1. polar orthorhombic (Pca21) ZrO2 with Sc on 6.25% of the cation sites and compensating vacancies on 1.56% of the O sites, (001) film at +3% biaxial strain, one quasi-random Zr30Sc2O63 cell: DFT (PBEsol) (remark: not checked against measurements) mean static dielectric constant at fixed strain 30.4, static dielectric constant normal to the film at fixed strain 31.4, mean optical dielectric constant 5.43, εa at fixed strain (static, long axis) 24.0, static relative permittivity εr along the b axis at constant strain 35.9, static dielectric constant parallel to the polarization axis c at constant strain 31.4
2. hydroxylated monoclinic HfO2(-111), with 2.3 terminal OH and 2.3 bridging OH per nm², band of the O-H stretch of OH bonded to Hf (one mode per cell) at the reacting site before the step O-H* + WF6 → O-WF5* + HF, 1.3 nm² cell: r2SCAN+rVV10 d_avg of the bonds involved in the stretching mode 0.961 angstrom, longitudinal interatomic force constant (Cartesian IFC) of the bond 49.7 eV/Å²
3. (110) MgF2, reaction Mg(HCOO)* + F* → Mg vacancy + MgF(HCOO)(g) at a top Mg atom (originally bonded to 5 F), surface unit cell of 1.58 nm²: ωB97M-V//r2SCAN+rVV10 (remark: not checked against measurements) energy change on desorption of the etch product 5.95 eV
4. planar-constrained hexagonal h-Ga0.75Sc0.25N with 4.17% of the cations replaced by Gd, no applied stress, one SQS realization with cell contents Ga34Sc12Gd2N48: r2SCAN+rVV10 cell volume normalized per cation site 23.64 Å³, c/a lattice parameter ratio 1.336
5. Al(111) with one Al atom 2.4 Å below the surface replaced by Pt: BEEF-vdW on rescaled rev-vdW-DF2 geometries (remark: the same calculation in rev-vdW-DF2 missed its lab check on pure metals; reference state: run without spin, though it may be magnetic) solute segregation energy (zero at the corresponding site 4.7 Å deep, negative where this site is more stable) 0.03 eV
6. wurtzite AlN in P63mc, interstitial W: DFT (r2SCAN) (remark: this charge state isn't settled) closest tungsten–nitrogen distance, charge state +3 1.94 angstrom, closest tungsten–nitrogen distance, charge state +2 2.08 angstrom
7. amorphous SiO2 surface bearing 4.1 OH groups per nm², reaction O-H* + AlEt3 → O-AlEt2* + C2H6 (AlEt3 = triethylaluminium) at a full inhibitor layer of (dimethylamino)trimethylsilane (bound by SiMe3(NMe2) + H* → SiC3H9* + C2H7N; 2.8 per nm²), 1.45 nm² surface unit cell: optB88-vdW//r2SCAN+rVV10 (remark: not checked against measurements; one patch of a glass that a learned potential made; the slab has a lower form) apparent barrier (transition state vs. separated reactants) 0.84 eV, energy barrier with respect to the adsorbed state 1.71 eV, increase in TS energy caused by the inhibitor, relative to the uninhibited surface, each at its best site 1.95 eV, final-state energy with products adsorbed, relative to reactants at infinite separation -2.26 eV, reaction energy including product desorption, relative to the separated reactants -2.04 eV
8. bare W(110) slab, inhibitor layer of butyl(dimethylamino)dimethylsilane (bound by SiMe2(nBu)(NMe2) → SiC8H20N* + ½ H2), 1.48 nm² surface unit cell: optB88-vdW//r2SCAN+rVV10 (remark: r2SCAN+rVV10 missed its lab check on layers' densities and losses) reaction energy per added molecule from 0 to 0.7 per nm² -1.64 eV, reaction energy per added molecule from 0.7 to 1.3 per nm² -1.68 eV, reaction energy per added molecule from 1.3 to 2 per nm² -0.70 eV, reaction energy per added molecule from 2 to 2.7 per nm² -0.22 eV
9. the gas-phase protolysis NbF5 + (CH3)2NNH2 → Nb(CH3N(CH3)NH)F4 + HF: ωB97X-D3(BJ) singlet TS entropy relative to isolated reactants (T = 298 K, p = 1 bar) -182.8 J/(mol K), ZPE(TS) − ΣZPE(isolated reactants) for the singlet path -5.1 kJ/mol
10. a-GaZnO (Ga:Zn = 2:1), O atom (bonded to 2 Ga and 2 Zn; 2.63 Å from the defect) at an O vacancy (charge 0; the missing O was bonded to 3 Ga; nearest metals Ga at 1.6 Å, Ga at 1.7 Å, Ga at 2.4 Å, Ga at 2.8 Å and Zn at 3.1 Å): HSE06 on r2SCAN geometries (remark: such values missed their lab check; a learned potential made the glass; includes a lasting rearrangement of the glass) nuclear quadrupole coupling constant C_Q of ¹⁷O 3.42 MHz
11. substitutional lanthanum at the Hf site in the 180° polarization domain wall lying on (010) in Pca2_1 HfO2, same tetragonal distortion in both domains, no polar-layer offset, q = -1, defect at nonpolar parent coordinates (0, 0, 0), 106 Å² of DW per defect, DW motion without O leaving its cation tetrahedron: LDA on r2SCAN+rVV10 geometries (remark: not checked against measurements; uncorrected for its images' field, which can attract the wall) activation energy of the single wall step that crosses the defect, taken in the easier direction 0.054 eV, Eb (wall step through the defect, harder direction) 0.552 eV, overall activation energy for the domain wall to cross the defect, easier direction 0.645 eV, highest overall energy barrier for domain-wall motion past the defect in the harder direction 0.891 eV
12. gas-phase dissociative ionization e⁻ + MoCp(allyl)(CO) → Mo(allyl)(CO)⁺ + Cp + 2 e⁻: r2SCAN-D4//ωB97X-D3(BJ) (remark: not checked against measurements; a ground state's spin is unsure) thermochemical threshold at 0 K 10.96 eV
13. Si0.5Ge0.5(100), with OH on each dimer's Si and H on its Ge, on alternate sides of the row, reaction Ge-H* + aniline → Ge-NHPh* + H2, 1.22 nm² surface unit cell: optB88-vdW//r2SCAN+rVV10 (remark: r2SCAN+rVV10 missed its lab check on barriers; one random arrangement of the alloy) energy barrier with respect to the adsorbed state 1.69 eV, apparent barrier (transition state vs. separated reactants) 0.83 eV
14. *SiH2I2 → *SiH2I + *I on TaSi2(10-12) (Si-terminated): harmonic transition-state theory on RPBE//rev-vdW-DF2 (remark: the surface itself rearranges; it probably has a faster way to split) log10 of the reverse reaction rate per site in s⁻¹ at unit coverages and 300 °C 6.2
15. MeOH adsorbed on hydroxylated bixbyite Y2O3(111), with 3.1 bridging OH per nm², molecularly adsorbed at 0.52 per nm²: HSE06-D3//r2SCAN+rVV10 (remark: not checked against measurements; a bond of the surface opens) adsorption energy, negative when adsorption is favourable -1.18 eV
16. reaction MoO2(acac)2* → MoO(acac)2* + O* on Mo(321), acac: acetylacetonate: harmonic transition-state theory on RPBE//rev-vdW-DF2 (remark: the barrier may be far too high, as the path may not begin at the reactant's lowest pose) lg(k_fwd/s⁻¹) at 200 °C -2.3, lg(k_fwd/s⁻¹) at 300 °C 0.3, lg(k_fwd/s⁻¹) at 400 °C 2.2, log10 of the reverse reaction rate per site in s⁻¹ at unit coverages and 300 °C -7.8, common logarithm of the reaction probability per molecule striking the surface from the gas at 300 °C 0.0
17. breakup of the free La(SH)3⁻ ion into separated La(SH)2 and SH⁻ fragments: ωB97M-V//ωB97X-D3(BJ) (remark: not checked against measurements) energy change on dissociation at 0 K 3.10 eV
18. rutile GeO2 in P42/mnm, Al on Ge's site, charge 0, spin 1/2, about Cs symmetry, nucleus: Ge with 6 O at 1.83 to 1.98 Å, 1.98 Å from the atom with the most spin: DD-PBE0 on HSE06 geometries (remark: the isotropic part lacks core polarization) a_iso(⁷³Ge) 6.56 MHz, b(⁷³Ge) (hyperfine tensor with A∥ = a + 2b) 0.26 MHz
19. gaseous tris(methylcyclopentadienyl)scandium (Sc(MeCp)3), C atom (bonded to H, 2 C and Sc; C-C 1.41 Å, C-Sc 2.67 Å; one of 6 alike), one molecule in free space: HSE06 ΔSCF on r2SCAN+rVV10 geometries (remark: its lab check passed, but lacked some of these elements) C 1s core-electron binding energy (CEBE) relative to vacuum after calibration to a single measured line 289.26 eV, ΔEB(C 1s) relative to C bound to 4 H in CH4(g) -1.58 eV
20. IGZO in P2/m, #10, Li_Zn center, cation-ordered structure, total magnetic moment 1 μB for q = 0 and 0 μB for q = -1: hybrid DFT (HSE06) trap level Et − Ev (0/-) 0.62 eV, trap depth Ec − Et (0/-) 2.40 eV
21. Al2O3 (amorphous) on MoS2 (monolayer), Al atom (bonded to 4 O at 1.70 to 1.81 Å; 2.0 Å into the amorphous Al2O3 from the interface) in a stack: HSE06 ΔSCF on HSE06+D3(BJ) geometries (remark: atoms' shifts narrowly missed their lab check; one small model of the interface; the frozen core made Al's shifts 12% off in test molecules) EB − ⟨EB⟩ for Al 2p (average taken inside the amorphous Al2O3) -0.83 eV
22. cleavage of the Si–O bond in Si(CH3)(OH)2-OSiH3, a molecular model of low-k organosilicate glass, by the F⁻ ion in water, extra explicit waters: 3, etchant: 1 M, mechanism: associative: DLPNO-CCSD(T)/CBS//B3LYP-D4 plus ωB97M-V/SMD solvation (remark: this method missed its lab check) complexation free energy at 25 °C (reactant complex minus separated reactants) 23.7 kJ/mol, Gibbs free energy change at 25 °C from the separated reactants to transition state 1 (Si-F bond-forming step) 63.3 kJ/mol, relative Gibbs energy of the intermediate adduct (25 °C, separated reactants taken as zero) 43.7 kJ/mol, Gibbs free energy change ΔG on going from the separated reactants to the second TS (Si–O scission) at 25 °C 67.0 kJ/mol, Gibbs free energy change from the separated reactants to the product complex at 25 °C 35.6 kJ/mol
23. gas-phase dissociative ionization e⁻ + ZnEt2(py) → ZnEt2 + pyridine⁺ + 2 e⁻, py: pyridine: B2GP-PLYP-D3(BJ)//ωB97X-D3(BJ) (remark: not checked against measurements) thermochemical threshold at 0 K 9.57 eV
24. gas-phase reaction SiCl3(CH2CH2CH3) + Si(OH)(NH2)3 → Si(NH2)3(OSiCl2(CH2CH2CH3)) + HCl, second reactant: a molecular model of a silanol on nitride; surface modeled: silicon nitride: transition-state theory with Eckart tunneling on r2SCAN-D4//ωB97X-D3(BJ) (remark: not checked against measurements; part of the path wasn't followed, so the barrier may be higher) base-10 logarithm of the limiting high-pressure rate constant k∞ in cm³ molecule⁻¹ s⁻¹ at 100 °C -21.4, base-10 logarithm of the limiting high-pressure rate constant k∞ in cm³ molecule⁻¹ s⁻¹ at 200 °C -20.4, base-10 logarithm of the limiting high-pressure rate constant k∞ in cm³ molecule⁻¹ s⁻¹ at 300 °C -19.7, base-10 logarithm of the limiting high-pressure rate constant k∞ in cm³ molecule⁻¹ s⁻¹ at 400 °C -19.2